NbAs<sub>2</sub>(100) surface (space group C2/m), 4.1 Å film | DFT-PBEsol (remark: doubtful: it includes the strain energy of another functional's geometry) | E<sub>surf</sub> 1.26 J/m²